{"compound": "the Al adatom on Al-terminated D023 Al3Zr(110)", "system": "ideal cut, lowest-energy termination", "method": "r2SCAN + transition-state theory with r2SCAN vibrations", "remark": "this method missed its lab check on pure metals' adatoms; uses lower magnetic states in which it wasn't relaxed", "log10 of the defect's own diffusion coefficient in cm²/s at 300 °C (across [-110])": -12.7, "log10 of the surface mass-transport diffusivity δD in cm³/s at 100 °C (across [-110], stoichiometric crystal)": -30.6, "log10 of the surface mass-transport diffusivity δD in cm³/s at 300 °C (across [-110], stoichiometric crystal)": -22.9, "log10 of the surface mass-transport diffusivity δD in cm³/s at 400 °C (across [-110], stoichiometric crystal)": -20.7}
{"compound": "single Si vacancy at the mixed Si/Zr-terminated ZrSi(001) surface (CrB type)", "system": "surface reconstruction not considered", "method": "r2SCAN + transition-state theory with r2SCAN vibrations", "remark": "this method missed its lab check on pure metals' adatoms; may depend on the cell's size; uses lower magnetic states in which it wasn't relaxed; this ideal face wouldn't be stable in equilibrium", "log10 of the defect's own diffusion coefficient in cm²/s at 300 °C (across [100])": -25.8, "log10 of the surface mass-transport diffusivity δD in cm³/s at 100 °C (across [100], stoichiometric crystal)": -70.1, "log10 of the surface mass-transport diffusivity δD in cm³/s at 300 °C (across [100], stoichiometric crystal)": -48.3, "log10 of the surface mass-transport diffusivity δD in cm³/s at 400 °C (across [100], stoichiometric crystal)": -42.3}
{"compound": "RhSi", "space_group": "Pnma", "system": "Si_Rh-V_Rh pair", "method": "PBEsol + transition-state theory with r2SCAN vibrations", "remark": "the same calculation in r2SCAN missed its lab check on diffusion in compounds; a lower path may exist", "log10 of the defect's own diffusion coefficient in cm²/s at 300 °C (along c)": -26.4}
{"compound": "Al_ad on Al/Ru-terminated Ru2Al3(112) (Os2Al3 type)", "system": "unreconstructed surface, lowest-energy termination", "method": "r2SCAN + transition-state theory with r2SCAN vibrations", "remark": "this method missed its lab check on pure metals' adatoms; a lower path may exist; uses lower magnetic states in which it wasn't relaxed; this ideal face wouldn't be stable in equilibrium", "log10 of the defect's own diffusion coefficient in cm²/s at 300 °C (across [-110])": -15.3}
{"compound": "atomic Si adsorbed on the Hf/Si-terminated (110) facet of HfSi (structure type FeB)", "system": "surface reconstruction not considered", "method": "PBEsol + transition-state theory with r2SCAN vibrations", "remark": "the same calculation in r2SCAN missed its lab check on pure metals' adatoms; another, rearranged cut of this plane is lower; this ideal face wouldn't be stable in equilibrium", "log10 of the defect's own diffusion coefficient in cm²/s at 300 °C (along [001])": -15.8}
{"compound": "Al adatom on Al-terminated D513 Ni2Al3(10-10)", "system": "unreconstructed surface, lowest-energy termination", "method": "RPBE + transition-state theory with r2SCAN vibrations", "remark": "the same calculation in r2SCAN missed its lab check on pure metals' adatoms", "log10 of the defect's own diffusion coefficient in cm²/s at 300 °C (along [010])": -7.8}
{"compound": "NiSi", "space_group": "Pnma", "system": "Si vacancy", "method": "RPBE + transition-state theory with r2SCAN vibrations", "remark": "the same calculation in r2SCAN missed its lab check on diffusion in compounds", "log10 of the defect's own diffusion coefficient in cm²/s at 300 °C (along c)": -13.4}
{"compound": "vacancy left by removing one Ta atom from the Si/Ta-terminated (110) surface of CuAl2-type Ta2Si", "system": "unreconstructed surface, lowest-energy termination", "method": "RPBE + transition-state theory with r2SCAN vibrations", "remark": "the same calculation in r2SCAN missed its lab check on pure metals' adatoms; this ideal face wouldn't be stable in equilibrium", "log10 of the defect's own diffusion coefficient in cm²/s at 300 °C (along [001])": -27.2}
{"compound": "Al adatom on Al/Cu-terminated θ-CuAl2(101)", "system": "lowest-energy surface reconstruction found within the (1×1) cell", "method": "PBEsol + transition-state theory with r2SCAN vibrations", "remark": "the same calculation in r2SCAN missed its lab check on pure metals' adatoms; this form of the face wouldn't be stable in equilibrium; the path runs obliquely to this direction", "log10 of the defect's own diffusion coefficient in cm²/s at 300 °C (across [-1-11])": -6.1, "log10 of the surface mass-transport diffusivity δD in cm³/s at 100 °C (across [-1-11], stoichiometric crystal)": -24.5, "log10 of the surface mass-transport diffusivity δD in cm³/s at 300 °C (across [-1-11], stoichiometric crystal)": -18.9, "log10 of the surface mass-transport diffusivity δD in cm³/s at 400 °C (across [-1-11], stoichiometric crystal)": -17.3}
{"compound": "Al2Sc", "space_group": "Fd-3m", "system": "interstitial Al", "method": "RPBE + transition-state theory with r2SCAN vibrations", "remark": "the same calculation in r2SCAN missed its lab check on diffusion in compounds; a lower path may exist", "log10 of the defect's own diffusion coefficient in cm²/s at 300 °C": -2.8}
{"compound": "Al-site vacancy at the Al-terminated surface of the CsCl-type NiAl(111) slab", "system": "unreconstructed surface, lowest-energy termination", "method": "r2SCAN + transition-state theory with r2SCAN vibrations", "remark": "this method missed its lab check on pure metals' adatoms; this ideal face wouldn't be stable in equilibrium", "log10 of the defect's own diffusion coefficient in cm²/s at 300 °C": -11.3, "log10 of the surface mass-transport diffusivity δD in cm³/s at 100 °C (stoichiometric crystal)": -32.0, "log10 of the surface mass-transport diffusivity δD in cm³/s at 300 °C (stoichiometric crystal)": -24.1, "log10 of the surface mass-transport diffusivity δD in cm³/s at 400 °C (stoichiometric crystal)": -21.9}
{"compound": "ruthenium adatom on the Si termination of CsCl-type RuSi(210)", "system": "unreconstructed surface, lowest-energy termination", "method": "PBEsol + transition-state theory with r2SCAN vibrations", "remark": "the same calculation in r2SCAN missed its lab check on pure metals' adatoms; a lower path may exist; uses lower magnetic states in which it wasn't relaxed; this ideal face wouldn't be stable in equilibrium", "log10 of the defect's own diffusion coefficient in cm²/s at 300 °C (across [001])": -30.5, "log10 of the surface mass-transport diffusivity δD in cm³/s at 100 °C (across [001], stoichiometric crystal)": -67.9, "log10 of the surface mass-transport diffusivity δD in cm³/s at 300 °C (across [001], stoichiometric crystal)": -46.7, "log10 of the surface mass-transport diffusivity δD in cm³/s at 400 °C (across [001], stoichiometric crystal)": -40.8}
{"compound": "W5Si3", "space_group": "I4/mcm", "system": "interstitial W", "method": "r2SCAN + transition-state theory with r2SCAN vibrations", "remark": "this method missed its lab check on diffusion in compounds; its lowest form is W on Si's site plus Si interstitial; a lower path may exist", "log10 of the defect's own diffusion coefficient in cm²/s at 300 °C (in the basal plane)": -20.3}
{"compound": "AuAl", "space_group": "P21/m", "system": "Au_Al-V_Al pair, beta = 92°", "method": "PBEsol + transition-state theory with r2SCAN vibrations", "remark": "the same calculation in r2SCAN missed its lab check on diffusion in compounds; a lower path may exist", "log10 of the defect's own diffusion coefficient in cm²/s at 300 °C (along b)": -8.7}
{"compound": "adatom of scandium on the L12 Al3Sc(211) surface terminated by both aluminum and scandium", "system": "unreconstructed surface, lowest-energy termination", "method": "PBEsol + transition-state theory with r2SCAN vibrations", "remark": "the same calculation in r2SCAN missed its lab check on pure metals' adatoms", "log10 of the defect's own diffusion coefficient in cm²/s at 300 °C (along [01-1])": -4.1, "log10 of the surface mass-transport diffusivity δD in cm³/s at 100 °C (along [01-1], stoichiometric crystal)": -31.3, "log10 of the surface mass-transport diffusivity δD in cm³/s at 300 °C (along [01-1], stoichiometric crystal)": -23.9, "log10 of the surface mass-transport diffusivity δD in cm³/s at 400 °C (along [01-1], stoichiometric crystal)": -21.9}
{"compound": "Hf2Si", "space_group": "I4/mcm", "system": "V_Hf–V_Si complex", "method": "r2SCAN + transition-state theory with r2SCAN vibrations", "remark": "this method missed its lab check on diffusion in compounds; a lower path may exist", "log10 of the defect's own diffusion coefficient in cm²/s at 300 °C (in the basal plane)": -17.7}
{"compound": "Ni5Al3", "space_group": "Cmmm", "system": "Ni_Al-V_Al pair, cell chosen so that a < b", "method": "r2SCAN + transition-state theory with r2SCAN vibrations", "remark": "this method missed its lab check on diffusion in compounds; a lower path may exist; a lower form of the defect may exist", "log10 of the defect's own diffusion coefficient in cm²/s at 300 °C (along a)": -19.9}
{"compound": "the Al vacancy on fcc Al(311)", "system": "ideal cut", "method": "PBEsol + transition-state theory with r2SCAN vibrations", "remark": "the same calculation in r2SCAN missed its lab check on pure metals' adatoms", "log10 of the defect's own diffusion coefficient in cm²/s at 300 °C (along [0-11])": -6.8, "log10 of the surface mass-transport diffusivity δD in cm³/s at 100 °C (along [0-11])": -20.4, "log10 of the surface mass-transport diffusivity δD in cm³/s at 300 °C (along [0-11])": -16.8, "log10 of the surface mass-transport diffusivity δD in cm³/s at 400 °C (along [0-11])": -15.8}
{"compound": "Ti vacancy on Si-terminated C49 TiSi2(021)", "system": "surface reconstruction not considered", "method": "PBEsol + transition-state theory with r2SCAN vibrations", "remark": "the same calculation in r2SCAN missed its lab check on pure metals' adatoms; its lowest form is Si vacancy plus Ti vacancy plus Si adatom; a lower path may exist; another, rearranged cut of this plane is lower; this ideal face wouldn't be stable in equilibrium", "log10 of the defect's own diffusion coefficient in cm²/s at 300 °C (across [100])": -27.0, "log10 of the surface mass-transport diffusivity δD in cm³/s at 100 °C (across [100], stoichiometric crystal)": -60.3, "log10 of the surface mass-transport diffusivity δD in cm³/s at 300 °C (across [100], stoichiometric crystal)": -41.9, "log10 of the surface mass-transport diffusivity δD in cm³/s at 400 °C (across [100], stoichiometric crystal)": -36.7}
{"compound": "ZrAl", "space_group": "Cmcm", "system": "V_Zr–V_Al complex", "method": "RPBE + transition-state theory with r2SCAN vibrations", "remark": "the same calculation in r2SCAN missed its lab check on diffusion in compounds; a lower path may exist", "log10 of the defect's own diffusion coefficient in cm²/s at 300 °C (along b)": -18.7}
{"compound": "Al2La", "space_group": "Fd-3m", "system": "Al-La divacancy", "method": "PBEsol + transition-state theory with r2SCAN vibrations", "remark": "the same calculation in r2SCAN missed its lab check on diffusion in compounds", "log10 of the defect's own diffusion coefficient in cm²/s at 300 °C": -9.6}
{"compound": "Al3Ni", "space_group": "Pnma", "system": "interstitial Ni", "method": "PBEsol + transition-state theory with r2SCAN vibrations", "remark": "the same calculation in r2SCAN missed its lab check on diffusion in compounds", "log10 of the defect's own diffusion coefficient in cm²/s at 300 °C (along c)": -13.5}
{"compound": "the Si adatom on Y-terminated CrB-type YSi(010)", "system": "ideal cut, lowest-energy termination", "method": "RPBE + transition-state theory with r2SCAN vibrations", "remark": "the same calculation in r2SCAN missed its lab check on pure metals' adatoms; this ideal face wouldn't be stable in equilibrium", "log10 of the defect's own diffusion coefficient in cm²/s at 300 °C (across [001])": -20.9}
{"compound": "Mo3Al", "space_group": "Pm-3n", "system": "Mo interstitial", "method": "RPBE + transition-state theory with r2SCAN vibrations", "remark": "the same calculation in r2SCAN missed its lab check on diffusion in compounds", "log10 of the defect's own diffusion coefficient in cm²/s at 300 °C": -5.8}
{"compound": "Al4Ca", "space_group": "I4/mmm", "system": "Ca interstitial", "method": "PBEsol + transition-state theory with r2SCAN vibrations", "remark": "the same calculation in r2SCAN missed its lab check on diffusion in compounds; a lower path may exist", "log10 of the defect's own diffusion coefficient in cm²/s at 300 °C (in the basal plane)": -10.8}
{"compound": "LuSi", "space_group": "Cmcm", "system": "Si vacancy", "method": "r2SCAN + transition-state theory with r2SCAN vibrations", "remark": "this method missed its lab check on diffusion in compounds; a lower path may exist", "log10 of the defect's own diffusion coefficient in cm²/s at 300 °C (along b)": -37.1}
{"compound": "Si vacancy on Si-terminated fluorite NiSi2(311)", "system": "unreconstructed surface, lowest-energy termination", "method": "r2SCAN + transition-state theory with r2SCAN vibrations", "remark": "this method missed its lab check on pure metals' adatoms; a lower form of the defect may exist; this ideal face wouldn't be stable in equilibrium", "log10 of the defect's own diffusion coefficient in cm²/s at 300 °C (along [0-11])": -9.2}
{"compound": "Ni2Si", "space_group": "Pnma", "system": "Si interstitial", "method": "RPBE + transition-state theory with r2SCAN vibrations", "remark": "the same calculation in r2SCAN missed its lab check on diffusion in compounds; its lowest form is Si on Ni's site plus Ni interstitial", "log10 of the defect's own diffusion coefficient in cm²/s at 300 °C (along a)": -8.1}
{"compound": "Cu atom adsorbed on the Al/Cu-terminated C2/m-CuAl(20-1) surface", "system": "reconstructed within the 1×1 surface cell to the lowest energy found, bulk cell angle β = 125°", "method": "PBEsol + transition-state theory with r2SCAN vibrations", "remark": "the same calculation in r2SCAN missed its lab check on pure metals' adatoms; this form of the face wouldn't be stable in equilibrium", "log10 of the defect's own diffusion coefficient in cm²/s at 300 °C (across [0-10])": -12.4, "log10 of the surface mass-transport diffusivity δD in cm³/s at 100 °C (across [0-10], stoichiometric crystal)": -35.8, "log10 of the surface mass-transport diffusivity δD in cm³/s at 300 °C (across [0-10], stoichiometric crystal)": -26.1, "log10 of the surface mass-transport diffusivity δD in cm³/s at 400 °C (across [0-10], stoichiometric crystal)": -23.4}
{"compound": "ruthenium adatom on the Al termination of CsCl-type RuAl(111)", "system": "unreconstructed surface, lowest-energy termination", "method": "r2SCAN + transition-state theory with r2SCAN vibrations", "remark": "this method missed its lab check on pure metals' adatoms; uses lower magnetic states in which it wasn't relaxed; this ideal face wouldn't be stable in equilibrium", "log10 of the defect's own diffusion coefficient in cm²/s at 300 °C": -12.4, "log10 of the surface mass-transport diffusivity δD in cm³/s at 100 °C (stoichiometric crystal)": -31.0, "log10 of the surface mass-transport diffusivity δD in cm³/s at 300 °C (stoichiometric crystal)": -24.2, "log10 of the surface mass-transport diffusivity δD in cm³/s at 400 °C (stoichiometric crystal)": -22.3}
{"compound": "adatom of palladium on the Pd-terminated (10-11) facet of Pd2Si in the Fe2P structure", "system": "unreconstructed surface, lowest-energy termination", "method": "PBEsol + transition-state theory with r2SCAN vibrations", "remark": "the same calculation in r2SCAN missed its lab check on pure metals' adatoms; the vibrations may not be converged with the k-points; the crystal distorts easily, so it may depend on the cell; may be far off, as the crystal is nearly unstable; the path runs obliquely to this direction", "log10 of the defect's own diffusion coefficient in cm²/s at 300 °C (across [010])": -12.1}
{"compound": "Ru2Si", "space_group": "Pnma", "system": "Si vacancy", "method": "RPBE + transition-state theory with r2SCAN vibrations", "remark": "the same calculation in r2SCAN missed its lab check on diffusion in compounds; its lowest form is Ru vacancy plus Ru on Si's site", "log10 of the defect's own diffusion coefficient in cm²/s at 300 °C (along b)": -17.5}